Simulation summary

Compound, Symmetry, System, Method, Remark, Result, experiment
WMoSe4, -, "sheet, +1.5% uniaxial strain in its plane, at right angles to a shortest lattice vector", HSEsol, -, ionization potential (IP) 5.73 eV, -
MgSn₂O₃, -, "two-dimensional structure, uniaxially strained by +4% along a shortest lattice vector", HSE06@PBE, -, ionization potential (IP) 5.51 eV, -
GaAl3N4, P-4m2, -2.4% biaxial strain in the (110) plane, PBEsol, doubtful, mh* (harmonic average over directions) 0.659 m₀, -
Ruddlesden–Popper LiLaTiO₄, -, -0.75% (001) biaxial strain, PBE+D3(BJ), -, calculated lowest direct bandgap 2.531 eV, -
CdCl₂, R3̄m, "+2% biaxial strain in (0001), no Poisson relaxation", PBE+D3(BJ), -, ΔE vs. the undeformed cell 3.465 meV atom⁻¹; average in-plane stress (σxx + σyy)/2 (tensile > 0) 1.395 GPa, -
Ga7P4Sb3, Cm, +0.75% biaxial strain in the (001) plane, LDA, -, calculated energy gap 0.00 eV, -
W2TiIrO8, Cmm2, -, PW91, -, formation energy per atom -2.10 eV per atom, -
CoCd, P6̄m2, using the CoZn cell parameters, optB86b-vdW, -, net magnetization 0.50 μ_B/atom, -
CoNiCuAl, P4mm, -, EAM (force field), doubtful: it relaxed to a cell whose proportions differ from the given one's by over 8%, min. optical phonon freq. at Γ (imag. as negative) 165.0 cm-1, -
ordered Mg₀.₅Zn₀.₅O, C2, -, rigid-ion Morse (force field), -, volume per atom 11.9 Å³/atom, -
BiPd, Pm3̄m, -, PBE, -, calculated energy gap 0.00 eV, "BiPd (orthorhombic, Cmc21): band gap 0 eV (a metal, no gap)"
NiAlF₅, C2/m, +1.6% (001) biaxial strain, PBEsol, -, volume per atom 11.6 Å³/atom, -
HfTi₄V₂N₇, R3m, -1.5% (0001) biaxial strain, PBEsol, -, electronic DOS in a window of about ±0.4 eV centered on the Fermi energy 0.480 states/eV per atom; ΔE vs. the undeformed cell 7.086 meV atom⁻¹; average in-plane stress (σxx + σyy)/2 (tensile > 0) -8.260 GPa, -
YScGaN₃, P3m1, -, PBEsol, -, formation energy per atom -1.30 eV per atom, -
ordered Hf₀.₇₅Zr₀.₂₅O₂, P4̄m2, +2% (100) biaxial strain, SevenNet-0 (machine-learned potential), -, ΔE vs. the undeformed cell 5.699 meV atom⁻¹; average in-plane stress (σxx + σyy)/2 (tensile > 0) 3.722 GPa, -
CdPb₂Te₃, C2/m, using the CdHg₂Te₃ cell parameters, PBEsol, -, average distance from each atom to its closest neighbor 3.054 Å; average distance from the Pb site to its 4 nearest neighbors 3.146 Å, -